{"compound": "TiN(111), with a full layer of O in the places of the next N, and H on one O in three", "system": "reaction O-H* + AlMe3 → O-AlMe2* + CH4 (AlMe3 = trimethylaluminium), 0.93 nm² cell", "method": "rev-vdW-DF2//r2SCAN+rVV10", "remark": "not checked against measurements", "reaction energy (from the separated reactants to the adsorbed products) [eV]": -2.09, "reaction energy (from the separated reactants to the separated products) [eV]": -1.91, "reaction energy (from the separated reactants to the separated products, with the surface annealed) [eV]": -2.30, "desorption energy of the gaseous product [eV]": 0.18}
{"compound": "reaction Mo(N(CH3)2)4* + O* → Mo(CH3NCH2)(N(CH3)2)3* + OH* on Mo(111)", "method": "rev-vdW-DF2", "remark": "this method puts whole depositions too far uphill", "reaction energy (each species adsorbed separately) [eV]": -0.44}
{"compound": "a-HfO₂ with a surface OH coverage of 6.7 per nm²", "system": "reaction BuSH → SBu* + H* (by S-H scission; BuSH = butanethiol), 1.19 nm² surface unit cell", "method": "ωB97M-V//r2SCAN+rVV10", "remark": "not checked against measurements; one patch of a glass that a learned potential made; the product is barely a minimum", "reaction energy (from the separated reactants to the adsorbed products) [eV]": -0.77}
{"compound": "decomposition of surface-bound Ir(cyclo-CCHCHCHCH)(CH₂CHCHCH₂) to adsorbed Ir(CH₂CHCHCH₂) and adsorbed cyclo-CCHCHCHCH on iridium (211)", "method": "rev-vdW-DF2", "remark": "this method puts whole depositions too far uphill", "reaction energy (each species adsorbed separately) [eV]": 0.13}
{"compound": "otherwise hydrogen-covered silicon (001)-(2×1) surface", "system": "reaction SiH3* + H* → SiH2* + H2(g) (elimination from an adsorbed fragment; the group's H leaves with the other site's H, and its Si atom bonds to that site) at neighbouring atoms of two dimers in one row (Si-SiH3 and Si-H), surface cell area 2.36 nm²", "method": "r2SCAN+rVV10", "remark": "not checked against measurements", "reaction energy (to the separated products) [eV]": 1.25, "reaction energy (to the adsorbed products, before desorption) [eV]": 1.21, "desorption energy of the gaseous product [eV]": 0.05}
{"compound": "decomposition of adsorbed HCOOH to adsorbed HCO and adsorbed OH on the W(110) surface", "method": "r2SCAN+rVV10//rev-vdW-DF2", "remark": "not checked against measurements", "reaction energy (each species adsorbed separately) [eV]": -1.66}
{"compound": "the reaction SiH4* + Br* → SiH3* + HBr* on Si-terminated tetragonal MoSi2(112)", "method": "r2SCAN+rVV10//rev-vdW-DF2", "remark": "not checked against measurements", "reaction energy (each species adsorbed separately) [eV]": 0.73}
{"compound": "loss of one H atom from adsorbed NHNH to the Ru(10-15) surface, leaving NHN* and H*", "method": "RPBE//rev-vdW-DF2", "remark": "not checked against measurements", "reaction energy (each species adsorbed separately) [eV]": -0.48}
{"compound": "Nb(110) with 3.3 F per nm² on its terrace", "system": "etch step *NbOF + *F → NbOF2(g) (the Nb is an adatom, and takes F from the terrace), 1.23 nm² cell", "method": "RPBE//r2SCAN+rVV10", "remark": "not checked against measurements; its electronic state is in doubt; the product is barely a minimum", "reaction energy (to the adsorbed products, before desorption) [eV]": 0.33}
{"compound": "Al(N(CH₃)₂)3Br* → Al(N(CH₃)₂)3* + Br* on the Al/Sc-terminated Al₃Sc(111) surface", "method": "RPBE//rev-vdW-DF2", "remark": "this method puts whole depositions too far uphill", "reaction energy (each species adsorbed separately) [eV]": -0.44}
{"compound": "cyclo[C(CH₃)CH₂CH₂CH₂CH₂]* → cyclo[C(CH₃)CH₂CH₂CH₂CH]* + H* on Rh(111)", "method": "RPBE//rev-vdW-DF2", "remark": "not checked against measurements", "reaction energy (each species adsorbed separately) [eV]": -0.45}
{"compound": "a-SiO₂ with a surface OH coverage of 4.1 per nm²", "system": "reaction OH* + Si(nBu)(OH)3 → C4H11O3Si* + H2O (Si(nBu)(OH)3 = butyltrihydroxysilane), 1.45 nm² surface unit cell", "method": "r2SCAN+rVV10", "remark": "not checked against measurements; one patch of a glass that a learned potential made; the reference surface relaxed to a lower form; the slab has a lower form", "reaction energy (from the separated reactants to the adsorbed products) [eV]": -0.88, "reaction energy (from the separated reactants to the separated products) [eV]": -0.67, "desorption energy of the gaseous product [eV]": 0.21}
{"compound": "the reaction CH2C(CH2)CCH* → CH2C(CH)CCH* + H* on Ru/Si-terminated CsCl-type RuSi(110)", "method": "rev-vdW-DF2", "remark": "not checked against measurements", "reaction energy (each species adsorbed separately) [eV]": 0.30}
{"compound": "Al(CH₃)₃* → Al(CH₃)₂* + CH₃* reaction on aluminum-terminated γ-TiAl(110)", "method": "rev-vdW-DF2", "remark": "this method puts whole depositions too far uphill", "reaction energy (each species adsorbed separately) [eV]": 0.12}
{"compound": "cleavage of Ni(CH₂CHCH₂)(CH₂CHCH)* into Ni(CH₂CHCH₂)* and CH₂CHCH* on δ-Ni₂Si(100) terminated by Ni (axis convention b < a < c)", "method": "RPBE//rev-vdW-DF2", "remark": "this method puts whole depositions too far uphill", "reaction energy (each species adsorbed separately) [eV]": -0.08}
{"compound": "amorphous WO₃, OH coverage 4.1 nm⁻² (native WOx model)", "system": "reaction O-H* + Ru(C6H6)(chd) → O-Ru(C6H6)(chd·H)* (Ru(C6H6)(chd) = (benzene)(1,3-cyclohexadiene)ruthenium), 1.46 nm² surface unit cell", "method": "r2SCAN+rVV10", "remark": "not checked against measurements; one patch of a glass that a learned potential made", "reaction energy (from the separated reactants to the adsorbed products) [eV]": -1.28}
{"compound": "hydroxylated MgO(111) at a bridging OH density of 13.1 nm⁻²", "system": "reaction O-H* + SiMe3(NMe2) → O-SiMe3* + HNMe2 (first ligand exchange), surface cell area 0.91 nm²", "method": "rev-vdW-DF2//r2SCAN+rVV10", "remark": "not checked against measurements; other bonds change too", "reaction energy (from the separated reactants to the separated products) [eV]": -0.71, "reaction energy (from the separated reactants to the adsorbed products, before desorption) [eV]": -1.19, "desorption energy of the gaseous product [eV]": 0.48}
{"compound": "reaction Ti(N(CH3)2)3(Cp)* → Ti(N(CH3)2)2(Cp)* + N(CH3)2* on Si-terminated C49-TiSi2(021) (axes a < c < b)", "method": "optB88-vdW//rev-vdW-DF2", "remark": "this method puts whole depositions too far uphill", "reaction energy (each species adsorbed separately) [eV]": -1.37}
{"compound": "SiCl₂CH₂CHCH₂* → CH₂CHCH₂* + SiCl₂* over the Si-terminated (011) facet of RhSi (MnP-type structure, b < a < c)", "method": "r2SCAN+rVV10//rev-vdW-DF2", "remark": "not checked against measurements", "reaction energy (each species adsorbed separately) [eV]": -0.09}
{"compound": "Si₅₂N₅₆H₁₆ supercell representing Si-rich amorphous SiN:H with 13 at% H", "system": "reaction Si-H + H2O → Si-OH + H2 of one molecule with one Si-H bond, at one 1.49 Å bond picked for a low transition state and for a low product, with the attacked Si bonded to 2 H and 2 N, and the leaving H to 1 Si", "method": "r2SCAN on r2SCAN+rVV10 geometries", "remark": "the same calculation in r2SCAN+rVV10 missed its lab check on reaction energies; the glass is a bond-switching model", "reaction energy (from the free gas and the empty glass, with the by-product removed to the gas, negative if favourable) [eV]": -1.26}
{"compound": "dissociation of Al(N(CH₃)₂)2(Cp)* into Al(N(CH₃)₂)(Cp)* and N(CH₃)₂* on Al/Rh-terminated RhAl(110)", "method": "r2SCAN+rVV10//rev-vdW-DF2", "remark": "this method puts whole depositions too far uphill", "reaction energy (each species adsorbed separately) [eV]": 0.21}